Computed values

hexagonal TiWCo4 (#187), Sc atom occupying a Ti lattice site, 1 in every 6 substituted / r2SCAN+rVV10 (remark: doubtful: it includes the strain energy of another functional's geometry) / substitutional energy: 0.27 eV
VIn15Se16 (P3m1) / rVV10 / maximum local spin moment: 1.768 μ_B